Calculated properties

V3NbAl2N2 in P3m1 (+1.5% biaxial strain in the (11-20) plane) was studied in PET-OMat-S (machine-learned potential), where its cell volume per atom equals 12.7 A^3/atom. Within PBEsol, Al2Te5 in C2/m is found to have a cell volume per atom of 30.0 A^3/atom. PbSnMgSe3 in I4mm was studied in HSE06, where its cell volume per atom equals 26.4 A^3/atom. MgY2Ni4Si3 in P-4m2 (+0.5% biaxial strain in the (110) plane) was studied in SevenNet-l3i5 (machine-learned potential), where its cell volume per atom equals 15.6 A^3/atom. Within r2SCAN, SrCu4Ge3 in P4/mmm is found to have a cell volume per atom of 17.0 A^3/atom. Within TM, Ti2Co6B in Fm-3m is found to have a cell volume per atom of 10.7 A^3/atom. MgHfN2 in P3m1 (-1% biaxial strain in the (11-20) plane) was studied in PET-MAD-S 1.6 (machine-learned potential), where its cell volume per atom equals 12.2 A^3/atom. Within PBEsol, Y2PdZn in P4/mmm is found to have a cell volume per atom of 21.3 A^3/atom.